crystal	system	theory	remark	result
pristine (100) surface of TiN	Mo(CO)6 adsorbed on a full inhibitor layer of butanethiol (bound by BuSH → C4H9S* + ½ H2; 5.6 per nm²), less one molecule per cell,, 1.78 nm² cell	optB88-vdW//r2SCAN+rVV10	not checked against measurements; the reference layer relaxed to a lower form	E_ads of the molecule (negative = bound) -0.56 eV
amorphous HfO2 with 6.7 OH/nm²	reaction HfCl4 → HfCl3* + Cl* at a full inhibitor layer of dichlorodimethylsilane (bound by SiMe2Cl2 + H* → SiC2H6Cl* + HCl; 3.3 per nm²), 1.19 nm² cell	r2SCAN+rVV10	an unconfirmed saddle; one patch of a glass that a learned potential made	shorter reacting Hf-O distance at the transition state 2.18 Å; longer of the two Hf-O distances involved in the reaction at the transition state 2.91 Å; shorter reacting Cl-Hf distance at the transition state 2.43 Å; longer of the two Cl-Hf distances involved in the reaction at the transition state 3.27 Å
bare W(110)	MoO2Br2 adsorbed on a full inhibitor layer of bis(dimethylamino)dimethylsilane (bound by SiMe2(NMe2)2 → SiC4H12N* + C2H6N*; 1.3 per nm²), 1.48 nm² cell	transition-state theory on optB88-vdW//r2SCAN+rVV10	not checked against measurements; with estimated vibrations	Arrhenius activation energy of molecular desorption at 400 °C 0.97 eV; base-10 logarithm of the rate constant for desorption of the intact molecule in s⁻¹ at 250 °C 9.8; base-10 logarithm of the rate constant for desorption of the intact molecule in s⁻¹ at 400 °C 11.9; base-10 logarithm of the rate constant for desorption of the intact molecule in s⁻¹ at 550 °C 13.2